DFT (r2SCAN) gives TiPd7Pb2 in I4/mmm a computed band gap of 0.00 eV.

r2SCANh gives tetragonal Ti15GeO32 in P-4m2, tetragonal a computed band gap of 3.43 eV.

hybrid DFT (HSE06) predicts that monoclinic Na3CaMnN3 in C2/m, monoclinic has a computed band gap of 0.00 eV.

PBE0 predicts that monoclinic Na2Ca3Si3O10 in C2/c, monoclinic has a computed band gap of 6.93 eV.

DFT (r2SCAN) predicts that Ti16C5N3 in Cm has a computed band gap of 0.00 eV.

r2SCAN+rVV10 predicts that orthorhombic HfNi3 in Pmmn, orthorhombic has a computed band gap of 0.00 eV.

PBE0 gives trigonal Ca3La2YAg3F18 in P3, trigonal a computed band gap of 6.09 eV.

When BaTiO3 (P4mm) is measured, the band gap is 3.1 eV (single crystal). hybrid DFT (HSE06) predicts that rhombohedral barium titanate has a computed band gap of 3.96 eV.